When a (110)-oriented surface of AlSc$_2$N$_3$ (#139) (4.4 Å thick film) is calculated with r2SCANh, the calculated band gap is 2.24 eV.